At the r²SCAN+rVV10 level, Hf₀.₅Zr₀.₅O₂ (polar orthorhombic Pca2₁) doped with Lu on 6.25% of the cation sublattice and charge-balanced by vacancies on 1.56% of O sites (0% biaxially strained (111) film, disorder represented by a single Hf₁₅Zr₁₅Lu₂O₆₃ SQS, concerted polarization flip, polar and spacer layers exchanging roles) shows an average anion displacement during polarization switching, measured against the cations of 0.539 Å and an effective charge per anion over the polarisation reversal path of -1.96 e.
At the r²SCAN+rVV10 level, Si-doped polar orthorhombic (Pca2_1) Hf₀.₅Zr₀.₅O₂ with Si on 6.25% of the cation sites and uncompensated vacancies on 1.56% of the O sites (fully relaxed at zero stress, one Hf₁₅Zr₁₅Si₂O₆₃ special quasirandom structure, uniform switching path that exchanges the polar and spacer layers) shows an average anion displacement during polarization switching, measured against the cations of 0.405 Å and an effective charge per anion over the polarisation reversal path of -2.00 e.
At the r²SCAN+rVV10 level, wurtzite-type Al₀.₇₅Sc₀.₂₅N containing Zr at 6.25% of cation sites and charge-balancing cation vacancies at 2.08% of cation sites (biaxially strained (+2%) (0001) film, single Al₃₂Sc₁₂Zr₃N₄₈ SQS, coherent polarization reversal through the layered hexagonal phase) shows an average anion displacement during polarization switching, measured against the cations of 0.817 Å and an effective charge per anion over the polarisation reversal path of -3.09 e.
According to r²SCAN+rVV10, wurtzite-structure Al₀.₆₇Sc₀.₃₃N containing 8.33 at.% zinc and 8.33 at.% hafnium relative to total cations (zero stress, one Al₂₄Sc₁₆Hf₄Zn₄N₄₈ SQS supercell, coherent switching path through the planar layered-hexagonal structure) has an average anion displacement during polarization switching, measured against the cations of 0.931 Å and an effective charge per anion over the polarisation reversal path of -3.07 e.
According to r²SCAN+rVV10, polar orthorhombic (Pca21) ZrO2 with In on 6.25% of the cation sites and compensating vacancies on 1.56% of the O sites ((001) film at +2% biaxial strain, one quasi-random Zr30In2O63 cell, uniform polarization reversal with the polar and spacer layers swapping roles) has an average anion displacement during polarization switching, measured against the cations of 0.506 Å and an effective charge per anion over the polarisation reversal path of -1.88 e.
At the r²SCAN+rVV10 level, Hf₀.₅Zr₀.₅O₂ (polar orthorhombic Pca2₁) doped with Sc on 12.5% of the cation sublattice and charge-balanced by vacancies on 3.12% of O sites ((001)-oriented film at 0% epitaxial strain, biaxial, one Hf₁₄Zr₁₄Sc₄O₆₂ special quasirandom structure, uniform switching through the Pbcm phase, oxygen ions passing through the cation planes) shows an average anion displacement during polarization switching, measured against the cations of 0.777 Å and an effective charge per anion over the polarisation reversal path of -2.02 e.
At the r²SCAN+rVV10 level, polar orthorhombic (Pca21) ZrO2 with Er on 6.25% of the cation sites and compensating vacancies on 1.56% of the O sites ((111) film at +2% biaxial strain, one quasi-random Zr30Er2O63 cell, uniform polarization reversal through the tetragonal structure) shows an average anion displacement during polarization switching, measured against the cations of 0.477 Å and an effective charge per anion over the polarisation reversal path of -1.96 e.
At the r²SCAN+rVV10 level, wurtzite-structure GaN containing 16.7 at.% beryllium and 16.7 at.% silicon relative to total cations (zero stress, one Ga₃₂Be₈Si₈N₄₈ SQS supercell, coherent switching path through the planar layered-hexagonal structure) shows an average anion displacement during polarization switching, measured against the cations of 1.236 Å and an effective charge per anion over the polarisation reversal path of -2.97 e.
According to r²SCAN+rVV10, wurtzite-structure GaN containing 8.33 at.% zinc and 8.33 at.% titanium relative to total cations (biaxially strained (+2%) (0001) film, single Ga₄₀Zn₄Ti₄N₄₈ SQS, coherent polarization reversal through the layered hexagonal phase) has an average anion displacement during polarization switching, measured against the cations of 1.186 Å and an effective charge per anion over the polarisation reversal path of -3.07 e.
According to r²SCAN+rVV10, ZrO₂ (polar orthorhombic, No. 29) doped with Si and Ce on 3.12% and 3.12% of the cation sites respectively (stress-free, one Zr₃₀SiCeO₆₄ SQS, homogeneous ferroelectric reversal, oxygen shifting across the cation planes via the Pbcm phase) has an average anion displacement during polarization switching, measured against the cations of 0.769 Å and an effective charge per anion over the polarisation reversal path of -2.03 e.
At the r²SCAN+rVV10 level, Hf₀.₇₅Zr₀.₂₅O₂ (polar orthorhombic Pca2₁) doped with Al on 6.25% of the cation sublattice and charge-balanced by vacancies on 1.56% of O sites (fully relaxed at zero stress, one Hf₂₃Zr₇Al₂O₆₃ special quasirandom structure, uniform switching path that exchanges the polar and spacer layers) shows an average anion displacement during polarization switching, measured against the cations of 0.454 Å and an effective charge per anion over the polarisation reversal path of -1.95 e.
According to r²SCAN+rVV10, HfO₂:Ti (Pca2₁, Ti on 6.25% of cation sites) (+2% biaxially strained (001) film, disorder represented by a single Hf₃₀Ti₂O₆₄ SQS, concerted polarization flip, polar and spacer layers exchanging roles) has an average anion displacement during polarization switching, measured against the cations of 0.493 Å and an effective charge per anion over the polarisation reversal path of -1.86 e.
At the r²SCAN+rVV10 level, ZrO₂ (polar orthorhombic Pca2₁) doped with Ba on 6.25% of the cation sublattice and charge-balanced by vacancies on 3.12% of O sites ((111)-oriented film at -2% epitaxial strain, biaxial, one Zr₃₀Ba₂O₆₂ special quasirandom structure, uniform switching through the Pbcm phase, oxygen ions passing through the cation planes) shows an average anion displacement during polarization switching, measured against the cations of 0.605 Å and an effective charge per anion over the polarisation reversal path of -2.04 e.
At the r²SCAN+rVV10 level, HfO₂ (polar orthorhombic Pca2₁) doped with Y on 6.25% of the cation sublattice and charge-balanced by vacancies on 1.56% of O sites ((111)-oriented film at 0% epitaxial strain, biaxial, one Hf₃₀Y₂O₆₃ special quasirandom structure, uniform switching through the Pbcm phase, oxygen ions passing through the cation planes) shows an average anion displacement during polarization switching, measured against the cations of 0.705 Å and an effective charge per anion over the polarisation reversal path of -2.03 e.
At the r²SCAN+rVV10 level, ZrO₂ (polar orthorhombic Pca2₁) doped with La on 6.25% of the cation sublattice and charge-balanced by vacancies on 1.56% of O sites (-2% biaxially strained (111) film, disorder represented by a single Zr₃₀La₂O₆₃ SQS, concerted polarization flip, polar and spacer layers exchanging roles) shows an average anion displacement during polarization switching, measured against the cations of 0.545 Å and an effective charge per anion over the polarisation reversal path of -1.97 e.
According to r²SCAN+rVV10, wurtzite-structure AlN containing 25 at.% strontium and 25 at.% hafnium relative to total cations (zero stress, one Al₂₄Sr₁₂Hf₁₂N₄₈ SQS supercell, coherent switching path through the planar layered-hexagonal structure) has an average anion displacement during polarization switching, measured against the cations of 1.079 Å and an effective charge per anion over the polarisation reversal path of -3.06 e.
According to r²SCAN+rVV10, polar o-phase Hf₀.₅Zr₀.₅O₂ (Pca2_1) doped with Mg on 3.12% of cation sites, with 1.56% of the O sites vacant for charge compensation and a further 1.56% vacant uncompensated (fully relaxed at zero stress, one Zr₁₆Hf₁₅MgO₆₂ special quasirandom structure, uniform switching path that exchanges the polar and spacer layers) has an average anion displacement during polarization switching, measured against the cations of 0.532 Å and an effective charge per anion over the polarisation reversal path of -2.00 e.
According to r²SCAN+rVV10, polar orthorhombic (Pca21) Hf0.5Zr0.5O2 with Er on 6.25% of the cation sites and compensating vacancies on 1.56% of the O sites ((111) film at -2% biaxial strain, one quasi-random Hf15Zr15Er2O63 cell, uniform polarization reversal with the polar and spacer layers swapping roles) has an average anion displacement during polarization switching, measured against the cations of 0.565 Å and an effective charge per anion over the polarisation reversal path of -1.97 e.
According to r²SCAN+rVV10, polar orthorhombic (Pca21) Hf0.5Zr0.5O2 with Sc on 3.12% of the cation sites and F on 1.56% of the anion sites (stress-free, one quasi-random Zr16Hf15ScO63F cell, uniform polarization reversal with the polar and spacer layers swapping roles) has an average anion displacement during polarization switching, measured against the cations of 0.568 Å and an effective charge per anion over the polarisation reversal path of -1.94 e.
According to r²SCAN+rVV10, ZrO₂ (polar orthorhombic, No. 29) doped with La and Mo on 12.5% and 6.25% of the cation sites respectively (fully relaxed, one Zr₂₆La₄Mo₂O₆₄ SQS, uniform switching through the tetragonal P4_2/nmc structure) (remark: the tetragonal structure is distorted) has an average anion displacement during polarization switching, measured against the cations of 0.442 Å and an effective charge per anion over the polarisation reversal path of -1.96 e.
At the r²SCAN+rVV10 level, wurtzite-structure AlN containing 4.17 at.% boron and 4.17 at.% lanthanum relative to total cations (zero stress, one Al₄₄B₂La₂N₄₈ SQS supercell, coherent switching path through the planar layered-hexagonal structure) shows an average anion displacement during polarization switching, measured against the cations of 1.188 Å and an effective charge per anion over the polarisation reversal path of -2.96 e.
According to r²SCAN+rVV10, polar orthorhombic (Pca21) HfO2 with N on 3.12% of the anion sites and compensating vacancies on 1.56% of the O sites ((001) film at -2% biaxial strain, Hf32O61N2 cell, uniform polarization reversal with oxygen crossing the cation planes, through Pbcm) has an average anion displacement during polarization switching, measured against the cations of 0.692 Å and an effective charge per anion over the polarisation reversal path of -1.97 e.
According to r²SCAN+rVV10, ZrO₂ (polar orthorhombic Pca2₁) doped with Zn on 3.12% of the cation sublattice and charge-balanced by vacancies on 1.56% of O sites (+2% biaxially strained (001) film, disorder represented by a single Zr₃₁ZnO₆₃ SQS, concerted polarization flip, polar and spacer layers exchanging roles) has an average anion displacement during polarization switching, measured against the cations of 0.484 Å and an effective charge per anion over the polarisation reversal path of -1.89 e.
According to r²SCAN+rVV10, HfO₂ (polar orthorhombic Pca2₁) doped with La on 6.25% of the cation sublattice and charge-balanced by vacancies on 1.56% of O sites (film orientation (001), biaxial strain +1%, one Hf₃₀La₂O₆₃ SQS, switching path: uniform, via tetragonal) (remark: the tetragonal structure is no minimum here, so the path may pass by others) has an average anion displacement during polarization switching, measured against the cations of 0.506 Å and an effective charge per anion over the polarisation reversal path of -1.90 e.